Simulation summary

Compound & Functional & Remark & σ(Em) for long-range migration from the deepest site, over samples, q = +2 [eV] \\
\hline
oxygen vacancy in amorphous InGaZnO4 (cooling rate 3 K/ps) & DD-PBE0 & a learned potential made the glass; not checked against measurements & 0.23 \\